Computed values

* bare Mo(110), reaction AcOH → C2H3O2* + H* (by C-H scission; AcOH = acetic acid), 1.12 nm² cell: r2SCAN+rVV10 Bader atomic charge of the Mo atom taking part in the reaction, at the transition state 0.27 e, Bader atomic charge of the C atom taking part in the reaction, at the transition state -0.12 e, Bader atomic charge of the H atom taking part in the reaction, at the transition state -0.20 e
* decomposition of surface-bound Ru(cyclo-C(CHCH3)CHCHCHCHCH)(CH2CHCHCH2) to adsorbed Ru(CH2CHCHCH2) and adsorbed cyclo-C(CHCH3)CHCHCHCHCH on ruthenium (10-11): rev-vdW-DF2 (remark: this method puts whole depositions too far uphill; a bond is so stretched that an adsorbate may be little more than its pieces) ΔE_r (each adsorbed species calculated separately) -0.36 eV
* the gas-phase dissociative ionization e⁻ + Mo(O)HCl → MoHCl + O⁺ + 2 e⁻: B2GP-PLYP-D3(BJ)//ωB97X-D3(BJ) (remark: not checked against measurements) thermodynamic energy threshold E_thr at 0 K 20.53 eV
* Si-terminated MoSi2(10-11) slab (hexagonal bulk structure) with HI adsorbed: rev-vdW-DF2 (remark: some starts fell apart, so it may be short-lived) d(I–H) in the adsorbate 1.69 Å
* amorphous phosphosilicate with a 1:8 phosphorus-to-silicon atom ratio (represented by Si32P4O74), one H2 molecule, at one cell's lowest site, centred 2.94 Å from the nearest atom of the undisturbed glass, closest contact H to O 2.60 Å: rev-vdW-DF2 on r2SCAN+rVV10 geometries (remark: not checked against measurements; the glass is a bond-switching model) solution energy (relative to the free gas, negative if bound) -0.12 eV
* a parallel bilayer of HfSe2 on GaSe sliding from AbbA BcA to AbbA CaB stacking, sites lettered from the bottom, anions in capitals, strained to a common lattice: optB86b-vdW (remark: not checked against measurements; sensitive to the choice of valence shells) interlayer binding energy (in AbbA BcA stacking) 20.44 meV/Å², sliding barrier (out of AbbA BcA stacking) 21.20 meV per unit cell, sliding barrier per area (out of AbbA BcA stacking) 1.740 meV/Å², sliding barrier (out of AbbA CaB stacking) 7.63 meV per unit cell, peak interlayer shear stress (out of AbbA BcA stacking) 351 MPa
* m-HfO2(-111) with surface chlorine in both bridging (6.9 nm⁻²) and terminal (2.3 nm⁻²) positions, reaction Cl* + BuSH → SBu* + HCl (BuSH = butanethiol), 1.31 nm² cell, gas at 10 Pa: transition-state theory on rev-vdW-DF2//r2SCAN+rVV10 (remark: this method missed its lab check on sticking probabilities; includes the strain of a crowded layer) log10 of the site-normalised net rate (s⁻¹) at 150 °C, parallel reactions not considered -16.3, log10 of the site-normalised net rate (s⁻¹) at 250 °C, parallel reactions not considered -13.5, log10 of the site-normalised net rate (s⁻¹) at 350 °C, parallel reactions not considered -11.6, log10 of the site-normalised net rate (s⁻¹) at 450 °C, parallel reactions not considered -10.2
* amorphous Al2O3 surface with an OH density of 7.2 nm⁻², reaction [C4H7O2]* + MoCl5 → Cl* + [C4H7O2]MoCl4* at a full inhibitor layer of butanoic acid (bound by nPrCOOH + OH* → C4H7O2* + H2O; 4.5 per nm²), less one molecule per cell,, 1.11 nm² cell, gas at 10 Pa: transition-state theory on optB88-vdW//r2SCAN+rVV10 (remark: not checked against measurements; an unconfirmed saddle; one patch of a glass that a learned potential made; the reference layer relaxed to a lower form; the slab has a lower form; with estimated vibrations) log10 k_fwd (k_fwd in s⁻¹, adsorbed reactant) at 400 °C -0.7
* low-density amorphous InGaZnO4 (5.53 g/cm³), O atom (neighbours Ga at 1.81 Å (which has 4 O), Zn at 1.90 Å (4 O), Zn at 1.93 Å (4 O); 3.65 Å from the defect) at an O vacancy holding one H (charge 0; as H on metal; the missing O was bonded to 1 In, 2 Ga and 1 Zn; nearest metals Ga at 1.8 Å, In at 2.5 Å, Ga at 2.6 Å, Zn at 2.6 Å and Zn at 3.3 Å): LAK on r2SCAN geometries (remark: a learned potential made the glass; it may ionize in a larger cell; this form is never the stable one in HSE06) s-like net spin within the atom's PAW radius 0.007 electrons, n_p↑ − n_p↓ within the atomic PAW sphere 0.050 electrons
* technetium–lutetium neutral-atom pair in isolation, lowest electronic state found, relative to the separate atoms: scalar-relativistic ωB97M-V (remark: not checked against measurements) E_int at R = 1.4 Å 25.54 eV, E_int at R = 1.5 Å 14.28 eV, E_int at R = 1.6 Å 7.601 eV, E_int at R = 1.8 Å 1.251 eV, E_int at R = 2 Å -1.261 eV
* SOCl2 adsorption complex on OH-covered amorphous SiO2, with 4.1 OH groups/nm², coverage 0.69 per nm², intact: r2SCAN+rVV10 (remark: this method missed its lab check; one small patch, and a learned potential made the glass; the surface is metastable, as it has a lower form) energy of adsorption, negative when adsorption is favorable -0.70 eV
* cerium-doped Hf0.5Zr0.5O2 in the polar Pca2_1 phase, Ce on 6.25% of cation sites, (001) film at +2% biaxial strain, one quasi-random Hf15Zr15Ce2O64 cell, uniform polarization reversal with oxygen crossing the cation planes, through Pbcm: r2SCAN+rVV10 (remark: not checked against measurements) activation barrier for ferroelectric switching 152.4 meV per formula unit, energy of the switched state referenced to the as-built state, dopants staying on the same sites 0.1 meV per formula unit, spontaneous polarization P_s (half the switched charge along c) 71.6 μC cm⁻²
* single Sn atom on free-standing graphene with a C monovacancy: HSE06+rVV10 on r2SCAN+rVV10 geometries (remark: not checked against measurements) through-sheet diffusion barrier from where the atom lands 4.13 eV
* AsO2 + I channel of gas-phase AsO2I dissociation: PBE0-D3(BJ)//ωB97X-D3(BJ) (remark: not checked against measurements) ΔE_diss(0 K) 1.60 eV
* non-crystalline In–Ga–Zn oxide with [In]:[Ga]:[Zn] = 1:2:1, Ga atom (bonded to 4 O; 3.94 Å from the defect) at interstitial H (charge -1; as H on metal; nearest metals Zn at 1.7 Å, In at 2.0 Å, In at 2.6 Å, Zn at 3.0 Å and Ga at 3.1 Å): DFT (r2SCAN) (remark: such values missed their lab check; a learned potential made the glass; usually not the lowest form at this charge) ⁷¹Ga C_Q -11.5 MHz, quadrupole asymmetry parameter η 0.34
* CHCHCHC on Al-terminated θ-CuAl2(001): rev-vdW-DF2 smallest bond length between C of the adsorbate and Al of the surface 1.97 Å, smallest bond length between C of the adsorbate and Cu of the surface 2.03 Å, longest C-C bond length in the adsorbate 1.47 Å, d(C–H) in the adsorbate 1.10 Å
* SiI* + H* → HI* + Si* step on the Si-terminated (111) facet of CoSi2: RPBE//rev-vdW-DF2 (remark: not checked against measurements) ΔE_r (each adsorbed species calculated separately) 1.39 eV
* the gas-phase dissociative electron attachment e⁻ + Si(OH)(OMe)3 → Si(OMe)3 + OH⁻: PBE0-D3(BJ)//ωB97X-D3(BJ) (remark: not checked against measurements) thermodynamic energy threshold E_thr at 0 K 4.06 eV
* clean (001) surface of C54-type TiSi2, reaction HfCp(NMe2)3 → Hf(NMe2)3* + C5H5* (HfCp(NMe2)3 = (cyclopentadienyl)tris(dimethylamido)hafnium), 1.57 nm² cell, gas at 10 Pa: transition-state theory on r2SCAN+rVV10 (remark: this method missed its lab check on sticking probabilities; a higher saddle may lie on the way; other bonds change too; the adsorbed molecule has a nearly broken bond; the product can fall back, so it assumes a further step that takes 1 s; the slab has a lower form; with estimated vibrations) log10 of the site-normalised net rate (s⁻¹) at 150 °C, parallel reactions not considered -0.6, log10 of the site-normalised net rate (s⁻¹) at 250 °C, parallel reactions not considered -0.7, log10 of the site-normalised net rate (s⁻¹) at 350 °C, parallel reactions not considered -0.9, log10 of the site-normalised net rate (s⁻¹) at 450 °C, parallel reactions not considered -3.0
* the reaction SiH4* + I* → SiH3* + HI* on Si-terminated TaSi2(10-12): rev-vdW-DF2 (remark: not checked against measurements; the surface itself rearranges) ΔE_r (each adsorbed species calculated separately) 1.24 eV
* amorphous In-Ga oxide (In:Ga = 1:1), In atom (neighbours O at 2.03, 2.07, 2.08 and 2.12 Å; nearest metal In at 3.25 Å; 2.13 Å from the defect) at an O vacancy (charge +1; the missing O was bonded to 3 In and 1 Ga; nearest metals In at 1.9 Å, In at 2.1 Å, Ga at 2.4 Å, In at 2.6 Å and In at 3.8 Å): HSE06 on r2SCAN geometries (remark: not checked against measurements; a learned potential made the glass; this method's Ga and In couplings were 30 to 70% too small in two measured radicals; the isotropic part lacks core polarization; this form is never the stable one in HSE06) ¹¹⁵In isotropic hyperfine coupling constant 363 MHz, smallest-magnitude principal value of the ¹¹⁵In hyperfine tensor 341 MHz, intermediate-magnitude principal value of the ¹¹⁵In hyperfine tensor 345 MHz, largest-magnitude eigenvalue of the In-115 hyperfine matrix 404 MHz
* monoclinic zirconia (No. 14), carbon–carbon complex (C_{O}–C_{O}), charge -2, at a 4-fold site of O and a 3-fold site of O, C1 symmetry, local vibrational mode: the only one, mainly a stretch of C-C: DFT (r2SCAN) (remark: its lab check passed, but had no case like this) wave number within the harmonic approximation 988 cm^-1, harmonic vibrational frequency with carbon-13 substituted for both of the defect's carbon-12 atoms 950 cm^-1
* gaseous SiMe3(NC4H8), name: trimethyl(pyrrolidino)silane: ωB97X-D3(BJ) silicon–carbon distance (centre to ligand) 1.870 Å, interatomic distance d(Si-N) 1.732 Å, C-Si-C bond angle (min.) 109 deg, largest C–Si–C bond angle 111 deg, narrowest C–Si–N angle 108 deg, largest C–Si–N bond angle 112 deg
* one Li atom on free-standing pristine monolayer 1T-HfSe2, where it lands: r2SCAN+rVV10 net Bader charge of Li 0.91 e, distance of closest approach between Li and Se atoms 2.48 Å